When BSb [P4_2/mnm] is calculated with B3PW91, the theoretical minimum direct energy gap is 1.813 eV.
We ran LC-ωPBE on Mg3Nb6O11 [P-3m1] (+0.75% biaxial strain parallel to (10-10)) and found that its theoretical minimum direct energy gap is 6.759 eV.
When RbTe [P-62m] (at 0.5 GPa) is calculated with LC-ωPBE, the theoretical minimum direct energy gap is 6.660 eV.
When Mg3Hg4Se2Te5 [R3m] (pressurized to 6 GPa) is calculated with r²SCAN-L, the theoretical minimum direct energy gap is 0.364 eV.